When the (31-2) surface of La2Al7 (space group C2/m) is calculated with r²SCAN, the γ_surf is 1.0 J/m².
We ran r2SCAN+rVV10 on the (11-1) surface of Bi7RhBr8 (space group P21/c) and found that its γ_surf is 0.2 J/m².